Computed values

tetragonal K2TeBrCl5 (space group I4mm), -2.4% uniaxial strain along [100]; GGA-PBEsol; calculated direct gap Eg,dir 2.489 eV
monoclinic C3HClTe3 (space group P21/c); HSE06+D3(BJ); calculated direct gap Eg,dir 1.639 eV